When Li1 Mo2 O8 Y1 in P$\bar{1}$ is calculated with r2SCAN with independent particles and HSE06's gap, at 589 nm, the birefringence at 589 nm, if that lies below the direct gap is 0.023 and the refractive index at 589 nm, if that lies below the direct gap is 2.07.